First-principles data

| compound | symmetry | system | method | remark | result |
|---|---|---|---|---|---|
| 4H-SiC | - | Cl on the C site neighboring N on the C site (ClC–NC), 4H polytype, charge +1, spin 1/2, on the hexagonal site of C and the hexagonal site of C, about C1 symmetry, nucleus: C with 4 Si at 1.83 to 1.91 Å, 1.83 Å from the atom with the most spin | PBEsol on HSE06 geometries | - | isotropic ¹³C hyperfine coupling constant 29.5 MHz; anisotropic ¹³C HFC A_aniso (A∥ = A_iso + 2A_aniso) 1.40 MHz; N↑ − N↓ in the atom's Voronoi cell 0.028 electrons |
| splitting of surface-bound NiCl2 into surface-bound NiCl and one chlorine adatom on the nickel/silicon-terminated (010) face of NiSi (b the shortest axis, c the longest) | - | - | harmonic transition-state theory on optB88-vdW//rev-vdW-DF2 | the same calculation in rev-vdW-DF2 missed its lab check on barriers; the saddle has no imaginary mode on a rigid slab; it probably has a faster way to split | log10(kf/s⁻¹) at 200 °C 12.4; log10(kf/s⁻¹) at 300 °C 12.4; log10(kf/s⁻¹) at 400 °C 12.4; base-10 logarithm of the per-site reverse rate constant in s⁻¹ at 300 °C and unit coverages 7.4; log10 of the probability of reaction per surface impingement from the gas at 300 °C 0.0 |
| α-cristobalite SiO2(101) with 4.9 single silanols per nm² | - | band of the O-H stretch of OH bonded to Hf (the 2nd highest in wavenumber of 3 such; one mode per cell) at the reacting site before the step Hf-O-H* + AlMe3 → Hf-O-AlMe2* + CH4 (earlier: HfCl4 binds at O-H and loses Cl as HCl, then H2O replaces the grafted group's Cl with OH, releasing HCl (three times)), 1.6 nm² cell | rev-vdW-DF2 | such values missed their lab check in r2SCAN+rVV10 | harmonic wavenumber 3728 1/cm |
| alpha-Al2O3 | R-3c | interstitial Rh, charge +1, spin 1, about S6 symmetry, nucleus: O with 4 Al at 1.88 to 2.09 Å and 1 Rh at 2.15 Å, 2.15 Å from the atom with the most spin, mean of 6 alike | r2SCAN on HSE06 geometries | - | quadrupolar coupling constant χ of oxygen-17 1.71 MHz; N↑ − N↓ in the atom's Voronoi cell 0.085 electrons |
| Ta5N6 | P63/mcm | Au on the Ta site (AuTa), energetically preferred site among the inequivalent ones | RPBE on r2SCAN geometries | not checked against measurements | dissolution energy of Au with elemental bulk Au and Ta as reference states 5.16 eV |
| clean Mo(110) | - | Br atom (bonded to 3 Mo of the surface; one of 3 alike) of reacted SiBr4 (split into BrSi (on Mo) and 3 × Br (on Mo)), adsorbate coverage of 0.89 per nm² | r2SCAN ΔSCF on r2SCAN+rVV10 geometries | its lab check passed, but had no case like this; other products may be lower | EB(Br 3d5/2) (EF = 0, calibrated to one experimental line) 69.65 eV |
| bilayer of α-In2Se3-type Al2Te3 (fourfold side up) on α-In2Se3-type Al2Te3 (fourfold side down) in AbBcA CaBbC stacking | - | site order: bottom to top, uppercase = anion | optB86b-vdW | not checked against measurements; sensitive to the choice of valence shells | ΔE vs. AbBcA BcAaB stacking 17.09 meV per unit cell; interlayer separation measured between the facing planes of atoms 3.442 angstrom |
| the gas-phase ligand exchange ScBr3 + Al(C2H5)3 → Sc(C2H5)Br2 + Al(C2H5)2Br | - | - | ωB97X-D3(BJ) | - | molar reaction entropy ΔrS at T = 298 K and p = 1 bar 17.0 J/(mol K); vibrational zero-point term in ΔrH -1.7 kJ mol⁻¹ |
| amorphous mixed oxide of indium, gallium and zinc in the atomic proportions 5:1:3 | - | O atom (bonded to 3 In and 1 Ga; 3.00 Å from the defect) at an O vacancy holding two H (charge 0; as two H on metals; the missing O was bonded to 2 In and 2 Zn; nearest metals In at 2.1 Å, Zn at 2.3 Å, In at 2.4 Å, Zn at 2.6 Å and Zn at 3.7 Å) | r2SCAN meta-GGA | such values missed their lab check; a learned potential made the glass; the sign means little, as η is near 1 | electric quadrupole coupling constant C_Q of the O-17 nucleus -2.15 MHz; η (EFG) 0.93 |
| monoclinic ZrO2 | P21/c | C on O's site next to Ga on Zr's site, charge +3, at a 3-fold site of O, C1 symmetry | RPBE at r2SCAN's lattice | - | ⟨d(C–O)⟩ over 2 O neighbors of the defect C 1.280 angstrom |
| bare Ti(0001) | - | ordered monolayer of the amine C18H39N (R-NH2 → RNH2*, R = octadecyl) | BEEF-vdW on rev-vdW-DF2 geometries | not checked against measurements; r2SCAN+rVV10's magnetism here may be an artefact; a small difference, which magnifies errors; at one density or more, without spin, though the layer may be magnetic | incremental reaction energy per added molecule (3.85 → 4.49 nm⁻², negative if exothermic) -1.7 eV; incremental reaction energy per added molecule (4.49 → 5.39 nm⁻², negative if exothermic) -1.8 eV |
| SiO2 on Si(001) under 1.5% biaxial tension | - | Si vacancy (charge +2; 2.1 Å into the Si from the interface; nearest its centre are Si at 0.8 Å, O at 1.1 Å and O at 2.3 Å) in a stack | PBEsol on HSE06 geometries | atoms' shifts narrowly missed their lab check; one small model of the interface; atoms move off their sites | Si 2p ΔBE due to the defect (initial state, single atom, r = 0.8 Å from the defect centre) 0.93 eV; O 1s ΔBE due to the defect (initial state, single atom, r = 1.1 Å from the defect centre) 0.68 eV; O 1s ΔBE due to the defect (initial state, single atom, r = 2.3 Å from the defect centre) 0.68 eV; Si 2p ΔBE due to the defect (initial state, single atom, r = 2.4 Å from the defect centre) 1.19 eV; Si 2p ΔBE due to the defect (initial state, single atom, r = 2.5 Å from the defect centre) 0.30 eV; Si 2p ΔBE due to the defect (initial state, single atom, r = 2.6 Å from the defect centre) 0.36 eV |
| wurtzite AlN | P63mc | Pt on Al's site, charge +1, spin 1, about C3v symmetry, nucleus: N with 3 Al at 1.88 to 1.91 Å and 1 Pt at 2.05 Å, 2.05 Å from the atom with the most spin, mean of 3 alike | HSE06 hybrid DFT | - | ¹⁴N isotropic hyperfine coupling constant 8.32 MHz; ¹⁴N anisotropic hyperfine constant b (A∥ = a + 2b) 4.80 MHz; quadrupolar coupling constant CQ for nitrogen-14 3.18 MHz; quadrupole asymmetry parameter 0.09; N↑ − N↓ in the atom's Voronoi cell 0.285 electrons; local s-channel spin population (PAW-sphere projection) 0.009 electrons |
| the aqueous cleavage of the Ti-N bond of TiF3-NH2 (a cluster model of the oxidised surface of a nitride of Ti) by HCl | - | 3 further explicit waters, etchant at 1 mol/L, its parts already together, a path on which the metal first binds the new group | ωB97M-V/C-PCM//B3LYP-D4 | this method missed its lab check; the metal has fewer neighbors than in many solids, so may react far more easily than its film; the metal may hold too few waters; ωB97M-V's barriers on metals are below measured ones | Gibbs energy of activation at 25 °C taken as the largest increase from the reactants or any preceding minimum 66.0 kJ mol⁻¹; log10 of the Eyring rate constant per bond (s⁻¹) at 25 °C and 1 M preassociated etchant 1.2 |
| hydroxylated monoclinic HfO2(-111), with 2.3 terminal OH and 2.3 bridging OH per nm² | - | C atom (bonded to 3 H and N; one of 6 alike) of intact adsorbed Al(NMe2)3, coverage 0.76 per nm² | HSE06 ΔSCF on r2SCAN+rVV10 geometries | not checked against measurements | Eb(C 1s) − Eb(1s of C bonded to 3 H and N in gaseous Al(NMe2)3) -1.32 eV |
| rutile GeO2 | P42/mnm | Ga on the Ge site neighboring N on the O site (GaGe–NO), charge +4, C1 symmetry, local vibrational mode: the 2nd highest of 2 found about its light atoms, mainly a stretch of O-N | RPBE at r2SCAN's lattice | its lab check passed, but had no case like this | harmonic wavenumber 1130 1/cm |
| reactant complex of the gas-phase ligand exchange Cu(dmap)2 + Al(CH3)3 → Cu(dmap)(CH3) + Al(dmap)(CH3)2 | - | doublet; dmap: 1-dimethylamino-2-propoxide | r2SCAN-D4//ωB97X-D3(BJ) | not checked against measurements | enthalpy at 298 K with respect to the infinitely separated reactants -146.7 kJ mol⁻¹ |
| clean anatase TiO2(101) | - | surface Ti atom (bonded to 5 O, and to I of the adsorbate; 0.8 Å below the adsorbate-free surface's top heavy atom; one of 2 alike) beside intact adsorbed SiH2I2, adsorbate coverage of 0.86 per nm² | r2SCAN ΔSCF on r2SCAN+rVV10 geometries | its lab check passed, but had no case like this; its calibration, in a metal, may not carry over; at best metastable, as a reacted form is lower; less sure for a transition metal in a compound | Ti 2p3/2 BE (vs. E_vac of the adsorbate-free surface, one-point calibration to experiment) 463.25 eV |
| Ge | - | interstitial Co atom (Co_i), defect charge +1, spin moment 2 μB, phonon-electron scattering not included | HSE06 (partly with r2SCAN force constants) + T-matrix and Boltzmann transport | the same calculation in r2SCAN missed its lab check on dopants that give free carriers; leaves out scattering by the defect's spin or reorientation | defect concentration nd that lowers κL by 10% at 300 K 4.1e+19 cm^-3; defect concentration nd that lowers κL by 50% at 300 K 7.1e+20 cm^-3 |
| hydroxyl-covered hexagonal La2O3(0001) bearing 10.0 OH groups per square nanometer | - | Zr atom (in C4H12N2Zr; bonded to 2 N, and to 3 O of the surface) of the adsorbed product of the step O-H* + O-Zr(NMe2)3* → (O)2Zr(NMe2)2* + HNMe2 (earlier: Zr(NMe2)4 binds at O-H and loses NMe2 as HNMe2), adsorbate coverage of 0.83 per nm² | PBEsol ΔSCF on r2SCAN+rVV10 geometries | not checked against measurements; one of several forms of this termination; the surface is metastable, as it has a lower form; the product may have lower forms; a little less sure, as it converged slowly; less sure for a transition metal in a compound | Zr 3d5/2 core-level shift vs. Zr bonded to 4 N in gas-phase Zr(NMe2)4 -1.50 eV |
| unfunctionalized RuAl(110) | - | ordered monolayer of the thiol C6HF5S (R-SH → RS* + ½ H2, R = pentafluorophenyl) | optB88-vdW on rev-vdW-DF2 geometries | not checked against measurements; r2SCAN+rVV10's magnetism here may be an artefact; a small difference, which magnifies errors; at one density or more, a packing with broken molecules is lower, so the layer may not last | incremental reaction energy per added molecule (2.66 → 3.19 nm⁻², negative if exothermic) -2.1 eV; incremental reaction energy per added molecule (3.19 → 3.99 nm⁻², negative if exothermic) -2.1 eV |
| H interstitial in amorphous In-Sn-Zn-O (In:Sn:Zn = 4:1:1) | - | mean across samples, EF at CBM, reservoir ½H2 | HSE06 (relaxed in HSE06) | a learned potential made the glass; the activation energy is too high, to judge by measurements on In-Ga-Zn oxides | E_form,min + E_mig (long-range), charge +1 -0.20 eV |
| N_O + H near the interface of amorphous SiO2 on amorphous InGaZnO4 | - | depth in a-InGaZnO4 = 6.3 Å, relative to interface 2 | HSE06 hybrid DFT | one site in one model; not checked against measurements | energy to release H to an interstitial site 6.0 Å into amorphous InGaZnO4, Fermi level at the CBM of amorphous InGaZnO4 0.91 eV |
| Sn on W's site in amorphous Ta40W35Si25 | - | mean over sites | r2SCAN meta-GGA | a learned potential made the glass | net atomic charge of Sn from Bader analysis -0.26 e; Bader atomic volume of Sn 18.6 Å^3; atomic magnetic moment of Sn 0 Bohr magnetons; distance between Sn and the closest atom 2.60 angstrom |